r²SCAN predicts that LuNiIn2 (space group Cmcm, #63) has a DOS near EF (about ±0.2 eV) of 0.390 states/eV per atom.
GGA-PBEsol gives Hg2SiGe2 (space group Cm, #8) a DOS near EF (about ±0.2 eV) of 0.247 states/eV per atom.
GGA-PBEsol predicts that ZrTa4Mo (space group Amm2, #38) (-3% biaxial strain in the (010) plane) has a DOS near EF (about ±0.2 eV) of 1.307 states/eV per atom, a strain energy per atom of 24.51 meV atom⁻¹ and an average in-plane normal stress (+ tensile, − compressive) of -7.611 GPa.
vdW-DF predicts that Zr3S2Se2Te2 (space group P3m1, #156) has a DOS near EF (about ±0.2 eV) of 0.199 states/eV per atom.
HSE predicts that infinite-layer nickelate GdNiO2 (at 4 GPa) has a DOS near EF (about ±0.2 eV) of 0.077 states/eV per atom, a spin polarization near the Fermi level of 78.71 % and a maximum site-projected spin moment of 6.978 μB.
MVS predicts that Ti2VNi3 (space group R-3m, #166) has a DOS near EF (about ±0.2 eV) of 1.269 states/eV per atom.
r²SCAN gives CoNi7 (space group P-6m2, #187) a DOS near EF (about ±0.2 eV) of 1.487 states/eV per atom, a spin polarization near the Fermi level of -81.58 %, a maximum site-projected spin moment of 2.055 μB and an atomic orbital magnetic moment (most magnetic element) of 0.087 μB.
WC predicts that VIrRhCo (space group Pmmm, #47) has a DOS near EF (about ±0.2 eV) of 0.628 states/eV per atom and an average electron speed at the Fermi level of 4.064 10⁵ m/s.